{"formula": "LiScGe2O6", "sg": "P21/c, #14", "xc": "r2SCAN meta-GGA", "hole effective mass along the b axis [m₀]": 5.1, "hole effective mass at 6° from the normal to the ab plane [m₀]": 5.3, "effective hole mass along a direction 6° from the a axis [m₀]": 24}